Computed values

Task: estimate the r2SCAN+rVV10 result for rhombohedral K$_8$H$_3$Br$_4$Cl [R-3m].
Answer: average Bader charge of K 0.82 e, average Bader charge of H -0.79 e, average Bader charge of Br -0.83 e and average Bader charge of Cl -0.85 e

Task: estimate the r2SCAN+U result for trigonal ScInMo$_2$O$_8$ [P-3m1].
Answer: m$_e$* 1.50 m_0

Q: What does r2SCAN with spin–orbit coupling give for CuBe2GaS4 [I-42m]?
A: The hole-band spin splitting is 0.00 meV and the conduction band spin-splitting energy is 0.00 meV.

Q: What does r²SCAN give for monoclinic Ca$_4$Ru$_2$O$_9$ [P2$_1$/c]?
A: The elastic constant C$_{11}$ is 205 GPa, the elastic constant C$_{12}$ is 111 GPa, the elastic constant C$_{13}$ is 98.5 GPa, the elastic constant C$_{22}$ is 253 GPa, the elastic constant C$_{23}$ is 98.0 GPa and the elastic constant C$_{33}$ is 228 GPa.